Simulation summary

WSSe, atomically thin sheet, biaxial in-plane strain ε = +0.8%; PET-MAD-S 1.6 (machine-learned potential); E(ε) − E(0): 2.038 meV/atom; mean in-plane 2D stress (positive = tensile): 1.325 N/m
Rb₈SnGeS₈ (space group F-43m), under uniaxial strain of +0.5% in the [001] direction; MACE-MPA-0 (machine-learned potential); E(ε) − E(0): 0.049 meV/atom; tension-positive uniaxial stress: 0.086 GPa
indium gallium aluminum phosphide InGa₂AlP₄ (space group Amm2), -3% equibiaxial strain in (100), other strain components zero; GGA-PBEsol; E(ε) − E(0): 25.28 meV/atom; avg. in-plane stress (+ = tension): -6.565 GPa
tungsten molybdenum oxide WMoO₆ (space group Pmm2), under uniaxial strain of -1.5% in the [100] direction; GGA-PBE (remark: doubtful); E(ε) − E(0): 3.721 meV/atom
Ta-W compound TaW₆ (space group Fmmm), +2% isotropic strain within the (010) plane; SevenNet-l3i5 (machine-learned potential); E(ε) − E(0): 13.80 meV/atom; avg. in-plane stress (+ = tension): 6.632 GPa
MnCoB2 (space group Pmn21), +2.4% uniaxial strain along [001], other dimensions held; CHGNet 0.3.0 (machine-learned potential); E(ε) − E(0): 4.431 meV/atom; tension-positive uniaxial stress: 7.259 GPa
barium zirconium titanium oxide Ba₂ZrTiO₆ (space group P4/mmm), under uniaxial strain of -1.2% in the [100] direction; PET-OMAD-S (machine-learned potential); E(ε) − E(0): 1.535 meV/atom; tension-positive uniaxial stress: -3.057 GPa
zinc arsenide (Zn₃As₂) (space group Ia-3), +1% isotropic strain within the (001) plane; GGA-PBE; E(ε) − E(0): 0.884 meV/atom; avg. in-plane stress (+ = tension): 0.702 GPa
laffittite (AgHgAsS₃), -4.5% equibiaxial strain in (001), other strain components zero; GGA-PBEsol; E(ε) − E(0): 32.32 meV/atom; avg. in-plane stress (+ = tension): -5.862 GPa
SrSbP (space group P4/nmm), +2.4% biaxial strain in the (001) plane; PET-MAD-S 1.6 (machine-learned potential); E(ε) − E(0): 12.44 meV/atom; avg. in-plane stress (+ = tension): 2.713 GPa
barium zirconium titanium oxide Ba₃ZrTi₂O₉ (space group P4mm), +0.75% isotropic strain within the (001) plane; rigid-ion Morse (force field) (remark: doubtful); E(ε) − E(0): 1.375 meV/atom; avg. in-plane stress (+ = tension): 2.133 GPa
indium gallium nitride InGaN₂ (space group P-4m2), under uniaxial strain of -2% in the [100] direction; GFN1-xTB (tight binding); E(ε) − E(0): 2.055 meV/atom; tension-positive uniaxial stress: -2.217 GPa
rubidium mercury fluoride RbHgF₃ (space group Pm-3m), +1% isotropic strain within the (001) plane; CHGNet 0.3.0 (machine-learned potential); E(ε) − E(0): 0.633 meV/atom; avg. in-plane stress (+ = tension): 0.615 GPa
LaMnSi2 (space group Cmcm), -1% biaxial strain in the (100) plane; PET-OMat-S (machine-learned potential); E(ε) − E(0): 2.064 meV/atom; avg. in-plane stress (+ = tension): -1.861 GPa
willemite-II silicon nitride, strained +2.25% in shear between [001] and [110]; GFN1-xTB (tight binding); E(ε) − E(0): 2.150 meV/atom; shear stress component: 2.946 GPa
Li2La2Ti3O10 (space group I4/mmm), -2% biaxial strain in the (110) plane; GGA-PBEsol; E(ε) − E(0): 7.500 meV/atom; avg. in-plane stress (+ = tension): -5.029 GPa
NaHZnSiO₄ (space group P2₁2₁2₁), +0.75% isotropic strain within the (100) plane; PET-OMAD-S (machine-learned potential); E(ε) − E(0): 0.594 meV/atom; avg. in-plane stress (+ = tension): 1.061 GPa
InGaPSb (space group Pmm2), -1.2% isotropic strain within the (100) plane; GGA-PBEsol; E(ε) − E(0): 3.060 meV/atom; avg. in-plane stress (+ = tension): -1.484 GPa
AsTe (space group Fm-3m), -1% isotropic strain within the (001) plane; SevenNet-l3i5 (machine-learned potential); E(ε) − E(0): 2.764 meV/atom; avg. in-plane stress (+ = tension): -1.704 GPa
tantalum niobium oxide TaNbO₅ (space group P2/m), strained +2.25% in shear between [010] and [100]; PET-MAD-S 1.6 (machine-learned potential); E(ε) − E(0): -1.292 meV/atom; shear stress component: 1.205 GPa
magnesium scandium aluminum oxide MgScAlO₄ (space group R3m), under uniaxial strain of -1.6% in the [11-20] direction; SevenNet-l3i5 (machine-learned potential); E(ε) − E(0): 1.633 meV/atom; tension-positive uniaxial stress: -2.992 GPa
zirconium hafnium oxide Zr₄HfO₁₀ (space group R-3m), +1% isotropic strain within the (0001) plane; PET-OMAD-S (machine-learned potential); E(ε) − E(0): 2.043 meV/atom; avg. in-plane stress (+ = tension): 3.011 GPa
rhombohedral BaTiO3 (space group R3m), -1.2% uniaxial strain along [1-100]; rigid-ion Morse (force field) (remark: doubtful); E(ε) − E(0): 1.419 meV/atom; tension-positive uniaxial stress: -2.899 GPa
W₃S₅Se, atomically thin sheet, uniaxial Δa/a0 = +2.25% at fixed transverse dimensions, with a the shortest lattice vector; GFN1-xTB (tight binding); E(ε) − E(0): 5.137 meV/atom; uniaxial stress (tension positive): 2.367 N/m